DFT results

We ran rev-vdW-DF2 on Mo in place of one Si atom in the top plane of the Si-terminated hexagonal MoSi2(10-11) surface (remark: this method missed its lab check on pure metals) and found that its energy to replace one silicon atom with molybdenum using the elemental solids as reservoirs is 1.81 eV and its ΔE<sub>seg</sub> (this site minus the equivalent site at 4.5 Å depth) is -0.45 eV. We ran BEEF-vdW on rescaled rev-vdW-DF2 geometries on Si substituting for one Ru atom at a depth of 0.3 Å in Ru(10-11) (remark: the same calculation in rev-vdW-DF2 missed its lab check on pure metals) and found that its energy to replace one ruthenium atom with silicon using the elemental solids as reservoirs is -1.51 eV and its ΔE<sub>seg</sub> (this site minus the equivalent site at 4.4 Å depth) is -1.08 eV. We ran r2SCAN+rVV10 on rescaled rev-vdW-DF2 geometries on the CoSi(100) slab with one B atom substituted at the Si site 4.4 Å below its Co/Si-terminated surface (remark: the same calculation in rev-vdW-DF2 missed its lab check on pure metals; the slab may have a lower magnetic state; the clean slab may be magnetic) and found that its E<sub>form</sub>(B_Si) with respect to BH<sub>3</sub>(g) − 3/2 H<sub>2</sub>(g) and solid Si is 0.56 eV. We ran BEEF-vdW on rescaled rev-vdW-DF2 geometries on Ni in place of one Si atom 2.5 Å below the Ni/Si-terminated NiSi(111) surface (b < a < c setting) (remark: the same calculation in rev-vdW-DF2 missed its lab check on pure metals; a whole plane shifted sideways, so it may depend on the slab's size; metastable, as a structure with a displaced host atom lies lower) and found that its E<sub>f</sub>(Ni_Si) referenced to solid Si and FM bulk Ni is 1.15 eV and its ΔE<sub>seg</sub> (this site minus the equivalent site at 4.9 Å depth) is -0.12 eV. When the CoAl(110) slab with one Br atom substituted at the Co site 4.1 Å below its Al/Co-terminated surface is calculated with BEEF-vdW on rescaled rev-vdW-DF2 geometries (remark: the same calculation in rev-vdW-DF2 missed its lab check on pure metals), the energy to replace cobalt with bromine, using ferromagnetic solid cobalt and gas-phase HBr minus ½ H<sub>2</sub> as reservoirs is 5.85 eV. We ran r2SCAN+rVV10 on rescaled rev-vdW-DF2 geometries on the TaSi<sub>2</sub>(10-12) slab with one Ti atom substituted at the Ta site 4.2 Å below its Si-terminated surface (remark: the same calculation in rev-vdW-DF2 missed its lab check on pure metals) and found that its energy to replace one tantalum atom with titanium using the elemental solids as reservoirs is -0.17 eV. When Br substituting for one W atom at a depth of 3.1 Å in W(100) is calculated with BEEF-vdW on rescaled rev-vdW-DF2 geometries (remark: the same calculation in rev-vdW-DF2 missed its lab check on pure metals), the Br-for-W substitutional energy with μ(Br) = E(HBr, gas) − ½E(H<sub>2</sub>, gas) and μ(W) = E(solid W) per atom is 5.14 eV. When Mo substituting for one Ir atom 0.7 Å beneath the stepped Ir(211) surface is calculated with rev-vdW-DF2 (remark: this method missed its lab check on pure metals), the energy to replace one iridium atom with molybdenum using the elemental solids as reservoirs is -0.97 eV and the ΔE<sub>seg</sub> (this site minus the equivalent site at 4.6 Å depth) is 0.15 eV. When substitutional Ag on the Rh site 0.5 Å below the Si-terminated (011) surface of MnP-type RhSi (b < a < c setting) is calculated with BEEF-vdW on rescaled rev-vdW-DF2 geometries (remark: the same calculation in rev-vdW-DF2 missed its lab check on pure metals), the energy to replace one rhodium atom with silver using the elemental solids as reservoirs is 1.76 eV and the ΔE<sub>seg</sub> (this site minus the equivalent site at 3.3 Å depth) is -0.48 eV. We ran RPBE on rescaled rev-vdW-DF2 geometries on Cu in place of one Sc atom 2.6 Å below the Sc-terminated ScSi(010) surface (axes c < a < b) (remark: the same calculation in rev-vdW-DF2 missed its lab check on pure metals) and found that its energy to replace one scandium atom with copper using the elemental solids as reservoirs is 2.46 eV. We ran r2SCAN+rVV10 on rescaled rev-vdW-DF2 geometries on Cl in place of one Si atom in the top plane of the Ru/Si-terminated CsCl-type RuSi(110) surface (Cl does not stay on-site when relaxed) (remark: the same calculation in rev-vdW-DF2 missed its lab check on pure metals) and found that its Cl-for-Si substitutional energy with μ(Cl) = E(HCl, gas) − ½E(H<sub>2</sub>, gas) and μ(Si) = E(solid Si) per atom is 0.62 eV and its ΔE<sub>seg</sub> (this site minus the equivalent site at 4.2 Å depth) is -4.73 eV. When Pt substituting for one Cu atom at a depth of 2.5 Å in Cu(110) is calculated with rev-vdW-DF2 (remark: this method missed its lab check on pure metals; run without spin, though it may be magnetic), the energy to replace one copper atom with platinum using the elemental solids as reservoirs is -0.40 eV and the ΔE<sub>seg</sub> (this site minus the equivalent site at 3.7 Å depth) is 0.18 eV. We ran RPBE on rescaled rev-vdW-DF2 geometries on Hf substituting for one Rh atom 2.2 Å beneath the stepped Rh(211) surface (remark: the same calculation in rev-vdW-DF2 missed its lab check on pure metals) and found that its energy to replace one rhodium atom with hafnium using the elemental solids as reservoirs is -2.75 eV and its ΔE<sub>seg</sub> (this site minus the equivalent site at 4.5 Å depth) is -0.55 eV. When the NiAl(110) slab with one Mg atom substituted at the Ni site 4.2 Å below its Al/Ni-terminated surface is calculated with RPBE on rescaled rev-vdW-DF2 geometries (remark: the same calculation in rev-vdW-DF2 missed its lab check on pure metals), the substitution energy of Mg for Ni relative to solid Mg and ferromagnetic bulk Ni is 2.03 eV. We ran BEEF-vdW on rescaled rev-vdW-DF2 geometries on substitutional In at a top-layer Al site of the Al-terminated Al<sub>3</sub>Ta(110) surface (remark: the same calculation in rev-vdW-DF2 missed its lab check on pure metals) and found that its E<sub>form</sub>(In_Al) with respect to InH<sub>3</sub>(g) − 3/2 H<sub>2</sub>(g) and solid Al is -1.83 eV and its ΔE<sub>seg</sub> (this site minus the equivalent site at 5.3 Å depth) is -1.09 eV. When Ga_Al in Al<sub>3</sub>Sc(111) (Al/Sc-terminated, site depth 4.9 Å) is calculated with BEEF-vdW on rescaled rev-vdW-DF2 geometries (remark: the same calculation in rev-vdW-DF2 missed its lab check on pure metals), the E<sub>form</sub>(Ga_Al) with respect to GaH<sub>3</sub>(g) − 3/2 H<sub>2</sub>(g) and solid Al is -1.40 eV.